Relaxed structures from a DFT study of Mg on In's site at the P core of the 30° Shockley partial in InP (F-43m)

They can include metastable forms and reference structures, such as a clean host or a free molecule. Learned potentials proposed many of the starting structures, and made any amorphous part.

The defect in the dipole's cell (In287MgP288, charge -1), relaxed in r2SCAN:
576
Lattice="22.3452 -20.4671 0.9988 21.172 20.4671 -0.9253 0 0 16.707" pbc="T T T"
P 13.006 9.79 -0.405
In 27.55 7.222 -0.255
P 27.512 9.771 -0.254
In 15.435 10.631 -0.274
In 29.898 10.686 -0.335
P 17.895 6.388 -0.227
P 25.142 6.371 -0.195
In 20.315 7.227 -0.191
P 20.284 9.782 -0.206
In 22.7 10.628 -0.201
P 15.467 13.192 -0.247
P 22.698 13.185 -0.161
In 17.892 14.042 -0.17
In 25.11 14.031 -0.196
In 25.218 3.818 -0.135
P 17.967 16.6 -0.076
P 25.137 16.588 -0.113
In 20.392 17.468 -0.055
In 15.855 0.439 0.034
In 22.938 0.412 0.023
P 13.523 -0.482 0.138
In 27.996 -2.978 0.235
In 13.509 -3.046 0.296
P 30.529 -7.227 0.392
P 32.976 -3.74 0.369
Mg 11.171 -6.591 0.479
In 32.949 -6.319 0.484
P 11.238 -4.113 0.493
P 8.758 -7.265 0.634
In 6.362 -3.016 0.739
In 35.417 -2.926 0.85
P 6.395 -0.447 0.873
In 4.065 0.466 0.995
P 42.965 -0.44 1.101
In 40.571 0.425 1.168
P 4.409 3.003 1.247
P 35.62 -0.394 1.28
In 6.861 3.832 1.307
P 6.922 6.39 1.422
In 35.925 3.891 1.518
P 9.974 -0.639 1.63
P 35.967 6.44 1.556
In 9.36 7.206 1.617
P 11.892 2.921 1.718
P 33.521 3.128 1.689
In 31.148 7.303 1.702
P 31.133 9.841 1.726
In 11.795 10.674 1.665
In 14.301 3.824 1.843
P 14.244 6.383 1.764
P 28.765 6.388 1.828
P 16.654 9.786 1.825
In 26.313 10.629 1.838
In 28.827 3.831 1.889
P 21.524 6.376 1.904
In 16.669 7.227 1.851
In 23.937 7.223 1.893
P 23.902 9.778 1.885
In 19.075 10.632 1.882
P 19.091 13.19 1.922
P 26.296 13.183 1.885
In 21.508 14.043 1.937
P 31.264 -0.452 1.979
P 19.183 2.974 1.953
P 26.428 2.97 1.958
In 21.596 3.821 1.968
P 21.569 16.602 2.03
In 23.984 17.464 2
P 24.175 -0.442 2.109
In 12.242 0.404 2.139
In 19.343 0.423 2.133
In 26.575 0.417 2.071
P 16.945 -0.43 2.184
P 19.53 -17.482 2.298
In 21.936 -16.618 2.251
P 22.006 -14.06 2.335
In 24.421 -13.21 2.342
In 21.991 -6.393 2.339
P 21.929 -3.837 2.263
In 17.09 -2.988 2.298
In 24.34 -2.993 2.27
In 33.509 0.663 2.333
In 17.196 -13.187 2.397
P 24.445 -10.651 2.372
P 17.197 -10.635 2.424
In 19.603 -9.792 2.375
In 26.865 -9.806 2.417
P 19.583 -7.236 2.357
P 26.857 -7.247 2.385
P 14.705 -3.852 2.403
P 29.233 -3.838 2.357
In 9.989 -3.128 2.442
In 31.652 -2.949 2.394
In 14.711 -6.419 2.452
In 29.278 -6.394 2.461
P 31.728 -10.684 2.562
In 12.376 -9.772 2.575
P 12.332 -7.249 2.583
P 34.163 -7.218 2.601
In 7.534 -6.453 2.692
In 36.599 -6.398 2.829
P 7.573 -3.892 2.776
In 7.833 0.424 2.799
P 36.66 -3.839 2.92
In 39.107 -3.008 3.018
P 2.977 -0.44 3.102
P 39.372 -0.459 3.238
In 0.59 0.434 3.162
In 36.981 0.376 3.35
P 8.136 2.929 3.379
P 37.098 2.959 3.57
In 10.592 3.724 3.745
P 10.584 6.31 3.728
In 34.774 7.272 3.665
In 32.38 3.991 3.806
P 32.344 6.517 3.794
In 13.001 7.213 3.834
P 13.005 9.787 3.773
In 29.932 10.668 3.824
In 27.559 7.242 3.916
P 27.527 9.796 3.918
In 15.431 10.637 3.903
P 15.455 13.2 3.93
P 15.525 2.967 3.969
P 30.036 2.969 3.964
In 17.951 3.814 4.026
In 25.218 3.825 4.038
P 17.887 6.373 3.952
P 25.153 6.38 3.979
In 20.308 7.221 3.987
P 20.286 9.779 3.971
In 22.702 10.633 3.976
P 22.711 13.192 4.017
In 17.881 14.041 4.012
In 25.123 14.05 3.982
In 30.122 0.391 4.107
P 22.815 2.97 4.064
P 17.945 16.599 4.114
P 25.196 16.613 4.062
In 20.368 17.463 4.127
P 27.732 -0.451 4.198
P 20.581 -0.438 4.207
In 15.655 0.418 4.234
In 22.974 0.418 4.189
P 23.132 -17.474 4.337
In 25.553 -16.613 4.342
In 20.716 -2.991 4.346
In 18.317 -16.626 4.395
P 25.629 -14.055 4.435
In 20.794 -13.208 4.429
P 23.208 -7.243 4.435
In 18.374 -6.397 4.449
P 18.318 -3.842 4.379
P 25.564 -3.846 4.378
In 27.983 -2.993 4.42
P 13.219 -0.442 4.366
P 18.388 -14.064 4.472
In 28.054 -13.209 4.502
P 20.812 -10.648 4.461
P 28.091 -10.646 4.517
In 15.995 -9.794 4.526
In 23.224 -9.8 4.457
P 15.978 -7.245 4.514
In 25.626 -6.402 4.462
P 32.991 -3.728 4.543
In 13.469 -3 4.467
P 13.601 -10.659 4.62
In 30.519 -9.795 4.63
P 30.534 -7.222 4.568
In 11.135 -6.379 4.647
In 32.953 -6.311 4.66
P 11.054 -3.778 4.681
P 8.734 -7.249 4.791
In 6.447 -3.007 4.896
In 35.458 -2.968 5.021
P 6.742 -0.441 4.994
In 4.3 0.424 5.135
In 33.595 0.655 5.131
P 42.884 -0.443 5.292
In 40.495 0.428 5.372
P 4.447 2.982 5.413
P 35.842 -0.471 5.484
In 6.886 3.815 5.464
P 6.933 6.379 5.585
In 35.953 3.895 5.678
P 35.978 6.441 5.741
In 9.364 7.206 5.786
In 11.795 10.675 5.84
P 11.84 2.884 5.925
P 33.565 3.105 5.863
P 14.229 6.358 5.945
In 31.142 7.304 5.901
P 31.128 9.845 5.911
In 14.272 3.792 6.032
In 28.815 3.836 6.03
P 28.758 6.394 6
In 16.657 7.215 6.026
P 16.648 9.776 5.998
In 26.315 10.623 6.015
P 19.19 2.973 6.127
P 26.418 2.971 6.131
In 21.602 3.82 6.144
P 21.528 6.375 6.079
In 23.94 7.222 6.067
P 23.904 9.777 6.06
In 19.072 10.625 6.057
P 19.093 13.185 6.094
P 26.3 13.177 6.061
In 21.509 14.043 6.109
P 31.47 -0.381 6.182
P 21.576 16.603 6.194
In 23.989 17.476 6.157
P 16.966 -0.44 6.28
P 24.148 -0.445 6.302
In 19.359 0.422 6.268
In 26.538 0.418 6.272
In 21.922 -16.615 6.43
P 21.925 -3.839 6.449
P 19.513 -17.48 6.475
P 22 -14.057 6.512
In 24.414 -13.199 6.52
P 24.446 -10.641 6.548
P 19.585 -7.237 6.543
In 21.993 -6.395 6.522
P 14.707 -3.861 6.533
P 29.26 -3.814 6.53
In 17.096 -2.995 6.453
In 24.337 -2.995 6.453
In 17.206 -13.187 6.574
P 17.203 -10.635 6.61
In 19.609 -9.792 6.557
In 26.868 -9.797 6.597
P 26.867 -7.236 6.562
In 14.754 -6.42 6.6
In 29.291 -6.377 6.637
In 31.682 -2.904 6.57
In 12.102 0.394 6.561
P 31.729 -10.685 6.736
In 12.379 -9.822 6.7
P 12.356 -7.277 6.702
P 34.16 -7.218 6.777
In 7.535 -6.455 6.899
In 9.933 -3.112 6.906
In 36.595 -6.401 7.019
P 7.529 -3.905 6.996
P 36.647 -3.844 7.128
In 39.087 -2.994 7.208
P 3.008 -0.427 7.189
In 7.686 0.441 7.228
In 0.613 0.435 7.278
P 39.313 -0.442 7.462
In 36.921 0.453 7.606
P 8.092 2.964 7.581
P 9.934 -0.635 7.741
P 37.101 3.006 7.762
In 34.763 7.283 7.841
In 10.562 3.741 7.942
P 10.575 6.322 7.907
P 13.005 9.79 7.948
In 32.366 3.908 7.954
P 32.353 6.46 7.962
In 12.996 7.216 8.011
In 29.914 10.646 8.015
P 15.554 2.973 8.142
P 29.999 3.003 8.129
P 17.895 6.386 8.127
In 27.552 7.222 8.099
P 20.285 9.782 8.148
P 27.515 9.777 8.099
In 15.434 10.63 8.08
P 15.465 13.192 8.106
In 30.178 0.456 8.211
P 22.812 2.967 8.245
In 17.967 3.833 8.197
In 25.219 3.82 8.219
P 25.144 6.375 8.159
In 20.315 7.226 8.162
In 22.701 10.629 8.153
P 22.7 13.185 8.193
In 17.89 14.042 8.184
In 25.11 14.034 8.158
P 25.132 16.591 8.24
P 27.785 -0.433 8.344
P 17.966 16.6 8.278
In 20.391 17.469 8.299
P 20.534 -0.434 8.393
In 15.856 0.436 8.387
In 22.938 0.413 8.377
P 23.139 -17.474 8.502
In 25.562 -16.615 8.5
In 20.699 -2.987 8.524
P 13.521 -0.485 8.493
In 18.33 -16.618 8.582
P 25.632 -14.057 8.6
In 20.799 -13.205 8.61
P 20.82 -10.647 8.64
In 23.231 -9.797 8.636
P 23.219 -7.24 8.612
In 18.361 -6.393 8.628
In 25.635 -6.394 8.638
P 18.293 -3.834 8.559
P 25.578 -3.837 8.553
In 13.547 -3.045 8.647
In 27.997 -2.978 8.589
P 18.394 -14.059 8.653
In 28.06 -13.222 8.669
P 28.092 -10.656 8.692
In 15.984 -9.795 8.704
P 15.956 -7.238 8.698
P 30.529 -7.227 8.746
P 32.976 -3.74 8.723
P 13.575 -10.631 8.799
In 30.517 -9.801 8.805
In 11.18 -6.573 8.838
In 32.949 -6.319 8.838
P 11.224 -4.055 8.847
P 8.736 -7.28 8.976
In 6.353 -3.011 9.091
In 35.417 -2.926 9.204
P 6.397 -0.444 9.226
In 4.064 0.467 9.348
P 42.965 -0.439 9.455
In 40.57 0.425 9.522
P 35.621 -0.395 9.634
P 4.409 3.004 9.601
In 6.862 3.831 9.66
P 6.922 6.389 9.775
In 35.927 3.887 9.872
P 35.97 6.435 9.912
P 9.977 -0.644 9.985
P 33.521 3.128 10.044
In 9.36 7.206 9.971
In 11.795 10.674 10.019
P 11.892 2.918 10.072
P 14.244 6.381 10.117
In 31.149 7.294 10.059
P 31.131 9.838 10.089
In 14.301 3.822 10.198
In 28.828 3.83 10.243
P 28.764 6.389 10.182
In 16.669 7.227 10.205
In 23.939 7.224 10.248
P 16.654 9.785 10.178
P 23.906 9.78 10.238
In 19.075 10.632 10.235
In 26.317 10.628 10.197
P 26.308 13.184 10.231
P 31.264 -0.452 10.332
P 19.183 2.974 10.307
P 26.428 2.971 10.311
In 21.596 3.821 10.322
P 21.526 6.376 10.258
P 19.091 13.19 10.274
In 21.507 14.044 10.29
In 26.576 0.417 10.425
P 21.568 16.602 10.384
In 23.982 17.467 10.356
P 16.944 -0.43 10.539
P 24.176 -0.441 10.463
In 12.245 0.403 10.499
In 19.343 0.423 10.487
In 21.937 -16.618 10.605
P 21.929 -3.837 10.616
In 24.341 -2.992 10.624
P 19.53 -17.482 10.653
P 22.006 -14.06 10.69
In 24.421 -13.21 10.696
P 24.445 -10.651 10.726
In 19.608 -9.793 10.729
P 19.588 -7.238 10.709
P 26.857 -7.247 10.74
In 21.996 -6.392 10.692
P 29.233 -3.838 10.711
In 17.097 -2.986 10.654
In 31.653 -2.949 10.748
In 33.509 0.663 10.687
In 17.199 -13.191 10.751
P 17.203 -10.639 10.78
In 26.865 -9.806 10.771
In 14.751 -6.411 10.802
In 29.278 -6.394 10.815
P 14.706 -3.851 10.765
In 9.97 -3.112 10.839
P 31.727 -10.684 10.915
In 12.38 -9.817 10.923
P 12.356 -7.27 10.958
P 34.163 -7.218 10.954
In 7.542 -6.44 11.082
P 7.561 -3.885 11.131
In 36.598 -6.398 11.183
In 7.83 0.424 11.157
P 36.659 -3.839 11.274
In 39.107 -3.008 11.372
P 2.977 -0.439 11.456
In 0.59 0.435 11.516
P 39.372 -0.459 11.592
In 36.981 0.376 11.704
P 8.137 2.928 11.732
P 37.098 2.959 11.926
In 34.775 7.272 12.018
In 10.594 3.723 12.1
P 10.585 6.31 12.081
P 13.006 9.787 12.126
In 32.38 3.992 12.161
P 32.344 6.518 12.152
In 13.001 7.213 12.188
In 29.934 10.669 12.197
P 15.525 2.968 12.323
P 30.036 2.969 12.318
P 17.888 6.373 12.305
P 25.154 6.381 12.333
In 20.308 7.222 12.341
In 27.56 7.243 12.274
P 20.286 9.78 12.324
P 27.528 9.797 12.276
In 15.431 10.637 12.256
In 22.703 10.633 12.33
P 15.455 13.2 12.284
In 25.126 14.05 12.334
P 22.816 2.971 12.417
In 17.952 3.815 12.38
In 25.219 3.825 12.392
P 22.713 13.193 12.366
In 17.881 14.041 12.365
P 25.195 16.613 12.414
In 22.975 0.419 12.542
In 30.123 0.391 12.46
P 17.946 16.599 12.467
In 20.368 17.463 12.481
P 27.732 -0.45 12.551
P 20.582 -0.438 12.561
In 15.655 0.419 12.591
P 23.132 -17.474 12.691
In 25.552 -16.612 12.696
P 18.318 -3.84 12.735
P 25.564 -3.846 12.732
In 20.717 -2.99 12.7
P 13.219 -0.441 12.724
In 18.317 -16.626 12.75
P 18.388 -14.064 12.828
P 25.629 -14.055 12.789
In 20.794 -13.207 12.784
P 20.812 -10.648 12.817
In 23.225 -9.8 12.811
P 23.208 -7.242 12.79
In 18.379 -6.396 12.801
In 25.626 -6.401 12.817
In 13.471 -2.999 12.839
In 27.983 -2.992 12.773
In 28.054 -13.209 12.855
P 28.091 -10.646 12.871
In 15.997 -9.796 12.878
P 15.985 -7.246 12.869
P 30.534 -7.222 12.922
P 32.991 -3.728 12.897
P 13.603 -10.659 12.976
In 30.519 -9.795 12.984
In 11.139 -6.379 13.048
In 32.953 -6.311 13.013
P 11.056 -3.777 13.047
P 8.736 -7.248 13.161
In 6.446 -3.006 13.268
In 35.458 -2.968 13.375
P 6.741 -0.44 13.351
In 4.299 0.425 13.49
In 33.595 0.656 13.486
P 42.884 -0.443 13.645
In 40.495 0.429 13.726
P 35.841 -0.471 13.838
P 4.447 2.982 13.767
In 6.886 3.815 13.818
P 6.934 6.379 13.938
In 35.952 3.9 14.032
P 35.976 6.446 14.097
In 9.365 7.206 14.14
P 33.565 3.106 14.217
In 11.795 10.675 14.194
P 11.841 2.886 14.278
P 14.23 6.359 14.299
In 31.142 7.318 14.258
P 31.133 9.854 14.278
In 14.272 3.793 14.386
In 28.816 3.837 14.384
P 21.527 6.375 14.433
P 28.761 6.395 14.355
In 16.657 7.216 14.38
In 23.94 7.222 14.422
P 16.649 9.777 14.351
P 23.902 9.776 14.414
In 19.072 10.626 14.41
In 26.313 10.624 14.375
P 19.094 13.185 14.446
P 26.295 13.177 14.41
P 31.47 -0.381 14.535
P 19.191 2.974 14.48
P 26.419 2.971 14.485
In 21.602 3.82 14.497
In 21.511 14.043 14.461
P 21.577 16.602 14.548
In 23.991 17.474 14.513
P 16.968 -0.439 14.635
In 19.36 0.422 14.622
In 26.538 0.418 14.625
P 24.149 -0.445 14.655
P 19.513 -17.48 14.829
In 21.922 -16.615 14.784
P 21.925 -3.839 14.803
In 17.09 -2.995 14.81
In 24.336 -2.995 14.806
P 22 -14.057 14.867
In 17.203 -13.183 14.929
In 24.413 -13.199 14.874
P 24.446 -10.641 14.902
In 19.605 -9.79 14.911
P 19.58 -7.235 14.898
P 26.867 -7.236 14.916
In 14.731 -6.426 14.947
In 21.989 -6.395 14.875
P 14.707 -3.861 14.896
P 29.26 -3.815 14.884
In 31.682 -2.904 14.923
In 12.099 0.397 14.922
P 17.199 -10.631 14.967
In 12.38 -9.778 15.048
In 26.868 -9.797 14.951
In 29.29 -6.377 14.991
P 31.729 -10.685 15.089
P 12.356 -7.255 15.074
P 34.161 -7.218 15.131
In 7.538 -6.467 15.296
In 9.953 -3.124 15.303
In 36.596 -6.401 15.372
P 7.538 -3.909 15.352
P 36.647 -3.844 15.482
P 3.008 -0.428 15.543
In 39.087 -2.993 15.562
In 0.613 0.435 15.632
In 7.686 0.443 15.586
P 39.312 -0.442 15.815
P 8.091 2.966 15.935
In 36.92 0.455 15.959
P 9.931 -0.629 16.097
P 37.099 3.009 16.115
In 34.758 7.301 16.195
In 10.561 3.742 16.296
In 32.365 3.912 16.307
P 10.575 6.323 16.261
P 32.353 6.462 16.316
In 12.996 7.217 16.364
P 15.556 2.976 16.495
P 29.999 3.003 16.483
In 30.178 0.457 16.564
P 22.811 2.966 16.598
In 17.968 3.835 16.551
P 20.534 -0.434 16.747
P 27.785 -0.434 16.697
P 23.139 -17.475 16.856
In 18.329 -16.615 16.936
In 25.562 -16.615 16.854
P 18.293 -3.834 16.913
P 25.577 -3.838 16.907
In 20.696 -2.988 16.878
P 18.391 -14.056 17.007
P 25.632 -14.057 16.953
In 20.797 -13.203 16.964
In 28.061 -13.222 17.022
P 28.092 -10.656 17.045
P 20.817 -10.645 16.994
In 23.229 -9.797 16.99
P 23.216 -7.24 16.966
In 18.348 -6.393 16.983
In 25.633 -6.394 16.992
In 15.97 -9.783 17.058
P 15.945 -7.23 17.053
P 13.564 -10.617 17.154
In 30.517 -9.801 17.158
